First-principles data

We ran HSE06 on Al on Ge's site next to Bi on Ge's site in diamond-cubic Ge in Fd-3m (at the measured lattice, charge 0, C3v symmetry, local vibrational mode: the 2nd highest of 2, mainly a stretch of Bi-Al) and found that its harmonic wavenumber for a supercell of 64 lattice sites with single-k-point sampling is 310 cm-1. When the band of the skeletal bend at N bonded to two C and Hf (mixed with the skeletal bend at Hf bonded to N and four O; one mode per cell) at the reacting site before the step O-Hf(NEtMe)(OH)2* + H2O → O-Hf(OH)3* + HNEtMe (earlier: Hf(NEtMe)4 binds at O-H and loses NEtMe as HNEtMe, then H2O replaces the grafted group's NEtMe with OH, releasing HNEtMe (twice)) on α-cristobalite SiO2(101) with 4.9 single silanols per nm² (1.6 nm² cell) is calculated with rev-vdW-DF2 (remark: such values missed their lab check in r2SCAN+rVV10), the ν̃_harm is 424 cm-1. We ran PBEsol at r2SCAN's lattice on an Y–H defect pair (Y_Ca–H_i) in cubic calcium fluoride (charge 0, C4v symmetry, local vibrational mode: the 3rd highest of 3, mostly of atoms other than the defect's H) (remark: may lie within the host's longitudinal optical band) and found that its ν_harm is 438 cm-1. When the band of the skeletal bend at C bonded to O, Ru and W (mixed with the skeletal bend at W bonded to four C and four Ru; the lower in wavenumber of 2 such; one mode per cell) at the reacting site after the step W(CO)5* → W(CO)4* + CO* (earlier: W(CO)6 dissociates at its bond to CO) on uncovered (0001) face of ruthenium (cell area 1.0 nm²) is calculated with PBEsol (remark: such values missed their lab check in r2SCAN+rVV10; the product may have lower forms), the ν̃_harm is 339 cm-1. When the band of the antisymmetric N-H stretch of hydrogen-bonded NH2 bonded to Si (one mode per cell) at the reacting site after the step Ru(chd)(CO)3 → Ru(chd)(CO)2* + CO (chd = 1,3-cyclohexadiene) on β-Si3N4(0001) (NH2: 6.0 nm⁻², NH: 6.0 nm⁻²) (cell area 1.5 nm²) is calculated with rev-vdW-DF2 (remark: such values missed their lab check in r2SCAN+rVV10; the product may have lower forms), the ν̃_harm is 3533 cm-1. When the band of the bend of NH bonded to three Ti (mixed with the symmetric Ti-N stretch of NH bonded to three Ti; Ti-N stretch of NH bonded to three Ti; the 2nd highest in wavenumber of 3 such; 10 modes per cell) on (111) surface of TiN with every site of the next N layer taken by NH (cell area 0.9 nm²) is calculated with PBEsol (remark: such values missed their lab check in r2SCAN+rVV10; an idealized termination; less sure, as it couples to atoms that were held), the intensity-weighted band centre (harmonic) is 612 cm-1. When the band of the antisymmetric Ge-Si stretch of SiH bonded to two Ge and Si (mixed with the motion of the slab's own bonds; one mode per cell) at the reacting site after the step SiH2* → SiH* + H* (bridging neighbouring atoms of two dimers in one row (Ge and Ge)) on Si(001)-2×1 without spectator adsorbates (cell area 2.4 nm²) is calculated with rev-vdW-DF2 (remark: the product may have lower forms), the ν̃_harm is 330 cm-1. When a defect pair of a Mg substitutional on Si and a vanadium substitutional on Si in 4H-silicon carbide (4H polytype, charge -2, C1 symmetry, local vibrational mode: the 3rd highest of 4, mostly of atoms other than the defect's Mg, in a phonon gap) is calculated with r2SCAN (remark: its lab check passed, but had no case like this), the ν_harm is 700 cm-1 and the harmonic mode frequency ω (defect Mg as ²⁶Mg instead of ²⁴Mg) is 698 cm-1.